## monoclinic Cr2HfAlN4 (space group P2/m, No. 10)
WC results
electronic density of states near the Fermi level (within about 0.2 eV): 0.180 states/eV per atom
spin polarisation of the electronic states near the Fermi level: -68.49 %
largest atomic spin magnetic moment: 2.143 μB

## cubic V4AlTe8 (space group F-43m, No. 216)
PBE results
formation energy from the elements: -0.4 eV atom⁻¹

## TaSbO5 (space group Pm), +1.2% uniaxial strain along [010]
PBEsol results
computed minimum direct band gap: 1.176 eV

## cubic hafnia (space group Fm-3m, No. 225)
PBE+rVV10L results
direction-averaged hole mass mh (harmonic mean): 0.718 m_e

## rhombohedral PtNi3Ge4 (space group R3, No. 146), on the lattice of PtNi3Si4
PBEsol results
average distance from each atom to its closest neighbor: 2.396 Å
avg. NN distance at the Ge site (13 neighbors): 2.639 Å

## trigonal Ge5Si3 (space group P3m1, No. 156), +2.4% biaxial strain in the (0001) plane, other dimensions held
Tersoff (force field) results
energy relative to the unstrained structure: 15.66 meV per atom
average in-plane stress (tensile positive): 4.593 GPa

## rhombohedral CaLa2FeO6 (space group R-3, No. 148), on the lattice of SrLa2FeO6
LDA results
largest atomic spin magnetic moment: 1.640 μB

## rhombohedral LaScBiAlO6 (space group R3, No. 146), -1.2% uniaxial strain along [1-100]
PBE results
⟨ε⊥⟩: 0.372 %

## monoclinic TaNbO5 (space group Pm, No. 6), +3% uniaxial strain along [001]
PBE results
maximum first-shell bond length around oxygen: 2.203 Å
⟨ε⊥⟩: -1.264 %

## In3GaP4 (space group Cm), -1% uniaxial strain along [001]
PET-MAD-S 1.6 (machine-learned potential) results
atomic volume: 24 Å3/atom

## monoclinic La4Y2O9 (space group C2/m, No. 12)
HSE06@PBE results
computed minimum direct band gap: 5.776 eV

## hexagonal scandium oxysulfide (Sc2O2S) (space group P63/mmc, No. 194), +0.5% uniaxial strain along [1-100]
HSEsol results
computed minimum direct band gap: 3.700 eV